Computed values

At the PET-OMat-S+D3(BJ) (machine-learned potential) level, β-HgS in F-43m shows a polycrystalline longitudinal elastic wave velocity v_l of 3.250 km/s, a shear sound speed (polycrystalline) of 1.505 km/s and a Debye temperature from elastic wave velocities of 170.5 K. Measurements on HgS (cinnabar, P3121) find a longitudinal speed of sound of 2.4 km/s and a transverse speed of sound of 1.27 km/s. Measurements on HgS (phase not stated) find a Debye temperature of 152 K (calorimetric, extrapolated to 0 K). At the PET-OMat-S (machine-learned potential) level, cubic Ba2 O6 Te1 Zn1 in Fm-3m, #225 shows a polycrystalline longitudinal elastic wave velocity v_l of 5.181 km/s, a shear sound speed (polycrystalline) of 2.714 km/s and a Debye temperature from elastic wave velocities of 374.0 K.